DFT results

We ran PBE on MgZn2As2P4 (P-42m) and found that its volume per atom is 21.5 A^3/atom.
When the (001) facet of rubidium lithium fluoride RbLiF₂ (C2/c) (7.7-Å-thick slab) is calculated with HSE06@PBE, the calculated E_gap is 7.06 eV.
When a Nb-for-Ti substitution in titanium nickel silicide TiNiSi₂ (P4/mmm) (1/8 substitution) is calculated with PBEsol, the N(E) within ~0.4 eV of E_F is 0.503 states/eV per atom.
We ran PBE+D3(BJ) on a sheet of yttrium chloride YCl (R3̄m) (2-layer slab) and found that its work function φ is 4.77 eV.
When a neutral Si vacancy in SiO2 (I41/amd) (30-atom cell, Si-rich) is calculated with PBEsol, the formation enthalpy is 14.18 eV.
We ran r²SCAN+D3(BJ)-ATM on As₂BGa₂Sb (P3m1) and found that its volume per atom is 21.0 A^3/atom.
When the (010) facet of BaO₂S₂SrZn₂ (Amm2) (5.8-Å-thick slab) is calculated with PBE (remark: doubtful: it includes the strain energy of another functional's geometry), the γ_surf is 0.86 J/m^2.
When B8N7P (Pm) is calculated with PBEsol, the a-axis lattice constant is 4.591 Å, the cell length b is 2.634 Å, the unit-cell parameter c is 8.794 Å and the conventional-cell β is 100.1 degrees.